First-principles data

Formula; Symmetry; Method; Result
CdGaAlS4; I-4; HSEsol; "theoretical least direct gap 3.67 eV; density 3.57 g/cm³; energy above competing phases 13 meV/atom"
Ca4MgCdSb4; Cm; HSE06 hybrid DFT; theoretical least direct gap 1.21 eV
tetragonal CsTaO₃; P4mm, tetragonal; r2SCAN meta-GGA; theoretical least direct gap 3.16 eV
orthorhombic SbAsS₃; Pnn2, orthorhombic; HSE06 hybrid DFT; theoretical least direct gap 2.43 eV